DFT results

At the DFT (PBE) level, gallium(III) arsenide (GaAs) (+1.5% equibiaxial strain in (001)) shows a strain energy per atom of 3.275 meV per atom and a mean in-plane stress (negative in compression) of 1.413 GPa.
At the PET-MAD-S 1.6 (machine-learned potential) level, BeZnSeTe (P3m1) (-0.75% equibiaxial strain in (0001)) shows a strain energy per atom of 1.039 meV per atom and a mean in-plane stress (negative in compression) of -1.003 GPa.